- YIrSi (#62): phonons alone in r²SCAN, at 300 K mean free path of electrons at 300 K in r2SCAN 6.1 nm
- LaNi2Zn5 (#71): phonons alone in r²SCAN, at 300 K mean free path of electrons at 300 K in r2SCAN 5.9 nm
- Y6ScS8 (Fm-3m): phonons alone in r²SCAN, at 300 K mean free path of electrons at 300 K in r2SCAN 6.4 nm
- Y3Cu6Sn5 (Immm): phonons alone in r²SCAN, at 300 K mean free path of electrons at 300 K in r2SCAN 9.8 nm